Computed values

monoclinic In2PbBr4 in #12 by r2SCAN+rVV10 → heat of formation -0.8 eV/atom
Ca3Ni2Si2 in Pbcm by DFT-r2SCAN → plasma energy ħω_p 2.26 eV, √⟨v_F²⟩ 3.24 ×10⁵ m/s, ρ0 × λ 33.6 ×10⁻¹⁶ Ω m², smallest intraband plasma frequency 0.95 eV, highest plasma frequency ωp in any direction 3.28 eV, ρλ along the most favorable axis 17.9 ×10⁻¹⁶ Ω m²
Mn2PdS4 in Fd-3m by DFT-r2SCAN → D(EF) 0.32 per eV per atom
Sc6PtSb2 in P-62m by DFT-r2SCAN → total spin mag. moment incl. SO coupling 4.24 μB per formula unit
cubic TaCuSr2O6 in #225 by DFT-r2SCAN → ΔE to next VB (same spin) 0.00 eV
triclinic C18H26N2O10P2 in #2 by DFT-HSE06 → calculated energy gap 4.7 eV
hexagonal Zn5Y in #194 by DFT-r2SCAN → mean Bader atomic volume of yttrium 16.4 Å³, mean Bader atomic volume of zinc 16.7 Å³
monoclinic WK2F7 in #15 by r2SCAN+U → saturation magnetization 0.071 T
CaGeTe2 in P4/mmm by r2SCAN+rVV10 → mh* (ab plane) 0.090 m_e, c-axis hole effective mass 0.27 m_e
monoclinic AlRb3O3 in #12 by r2SCAN shifted to the HSE06 gap → direct absorption edge (α = 1 μm⁻¹) 4.93 eV, calculated absorption onset relative to the band gap 0.65 eV, direct absorption edge (α = 10 μm⁻¹) 5.62 eV, direct absorption coefficient at 589 nm 0.00 per μm, maximum theoretical PV efficiency for a 0.5-micrometer-thick absorber (direct absorption only) 0.0 %
monoclinic C5H5CoN7O2 in #14 by r2SCAN+rVV10 → electron effective mass 8.20 m_e
HfZrMoRh in P4mm by DFT-r2SCAN → heat of formation -0.5 eV/atom
monoclinic AlLiCl4 in #14 by DFT-r2SCAN → abs(CQ) for Al 3.11 MHz, Al NQR frequency ν_NQR (highest line) 0.849 MHz
rhombohedral ThSrP2 in #166 by r2SCAN with spin–orbit coupling → hole-band spin splitting 0.00 meV, linear-in-k valence-band spin-splitting parameter 0.00 eV Å, spin-orbit-induced spin splitting in the conduction band 0.00 meV, spin-splitting parameter α of the conduction band 0.00 eV Å
tetragonal Al6CuLa in #123 by DFT-r2SCAN → real part of the dielectric constant at a wavelength of 633 nm 3.1, ε2 at 633 nm 27
hexagonal MnCaO3 in #182 by r2SCAN+U → effective mass of electrons in the (001) plane 14 m_e, conduction-band effective mass along c 3.0 m_e
orthorhombic SnSr2O4 in #64 by DFT-r2SCAN → mh* (∥ b) 3.6 m_e, c-axis hole effective mass 7.3 m_e, hole effective mass along the a axis 8.2 m_e
triclinic C24H40O6 in #2 by r2SCAN+rVV10 shifted to the HSE06 gap → long-wavelength refractive index 1.58, electronic contribution to the dielectric constant 2.51, real refractive index (589 nm) 1.60, zero-frequency electronic birefringence Δn(0) 0.064, Δn(589 nm) 0.070, Abbe number (νd) 57
monoclinic UBaTe6 in #14 by r2SCAN+rVV10 → conduction-band density-of-states effective mass 2.6 m_e, effective conduction band density of states (300 K) 1.1e+20 cm⁻³, spacing of the two lowest conduction bands in the spin channel of the CBM 0.00 eV, hole effective mass 2.8 m_e, valence band DOS mass 5.5 m_e, effective valence band density of states (300 K) 3.3e+20 cm⁻³
triclinic CuAs2F12 in #2 by r2SCAN+U+rVV10 → mean Bader atomic volume of copper 8.8 Å³, mean Bader atomic volume of arsenic 5.1 Å³, mean Bader atomic volume of fluorine 13.0 Å³
monoclinic GaPt6Y2 in #12 by DFT-r2SCAN → heat of formation -1.1 eV/atom
orthorhombic ZnYRbSe3 in #63 by r2SCAN+rVV10 → conduction-band density-of-states effective mass 0.92 m_e, effective conduction band density of states (300 K) 2.2e+19 cm⁻³, energy separation between the two lowest conduction bands 0.24 eV, hole effective mass 0.66 m_e, valence band DOS mass 1.1 m_e, effective valence band density of states (300 K) 2.9e+19 cm⁻³
JBW zeolite SiO2 by DFT-r2SCAN → conduction-band density-of-states effective mass 0.61 m_e, effective conduction band density of states (300 K) 1.2e+19 cm⁻³, energy separation between the two lowest conduction bands 1.97 eV, hole effective mass 2.0 m_e, valence band DOS mass 5.2 m_e, effective valence band density of states (300 K) 2.9e+20 cm⁻³
W4Mo4Cr in Fmmm by DFT-r2SCAN → average net Bader charge per W atom -0.17 e, average net Bader charge per Mo atom 0.08 e, average net Bader charge per Cr atom 0.39 e
orthorhombic Pt5SrP2 in #71 by DFT-r2SCAN → optical reflectivity R at 450 nm 44 %, optical reflectivity R at 550 nm 43 %, optical reflectivity R at 633 nm 47 %, optical reflectivity R at 650 nm 47 %
cubic AgNa6Cl8 in #225 by DFT-r2SCAN → mean Bader atomic volume of sodium 9.1 Å³, mean Bader atomic volume of silver 16.7 Å³, mean Bader atomic volume of chlorine 34.0 Å³
orthorhombic Pd6ScGe in #38 by DFT-r2SCAN → Pd–Ge nearest-neighbor distance 2.62 angstrom, Sc–Pd nearest-neighbor distance 2.70 angstrom
triclinic UCs2I4Br2 in #2 by r2SCAN+U → net magnetic moment μ 0.2 μB/atom
monoclinic Bi2La6TeSe3 in #12 by r2SCAN+rVV10 → La 5d electron count per atom (filled states) 2.1, La 4f electron count per atom (filled states) 0.2, centroid of the occupied La 4f PDOS (EF = 0) -2.01 eV, Bi 6s electron count per atom (filled states) 1.5, centroid of the occupied Bi 6s PDOS (EF = 0) -10.80 eV, Bi 6p electron count per atom (filled states) 3.6
tetragonal InCu2BSe4 in #82 by DFT-r2SCAN → VB1–VB2 splitting 0.00 eV
MnCoPt3 in Cmcm by DFT-r2SCAN → Mn 3d electron count per atom (filled states) 5.5, centroid of the occupied Mn 3d PDOS (EF = 0) -2.83 eV, Co 3d electron count per atom (filled states) 7.6, centroid of the occupied Co 3d PDOS (EF = 0) -2.57 eV, Pt 5d electron count per atom (filled states) 9.0, centroid of the occupied Pt 5d PDOS (EF = 0) -3.48 eV
tetragonal Co2ThSi2 in #139 by DFT-r2SCAN → L* (CIELAB colour) 70, CIELAB a* -1, color parameter b* -1, C* (CIELAB color) 2